Computed values

[HSE06] W₂SSe₃ in #164, P-3m1 order with 5% unlike pairs (remark: doubtful: it includes the strain energy of another functional's geometry): energy difference ΔE with respect to the P3̄m1 arrangement having 20% dissimilar-atom pairs = -0.112 meV per atom